Computed values

Within r2SCAN, V_Si near the interface of SiO$_{2}$ on the 4H polytype of SiC, (1$\bar{1}$00) face (in 4H-SiC, 3.7 Å from interface 1, site coordinated by 4 C) (remark: one site in one model; one charge is only metastable; the same calculation in HSE06 missed its lab check) is found to have a thermodynamic charge-state transition energy (-3/-4) measured from the valence band top of 4H-SiC of 2.94 eV.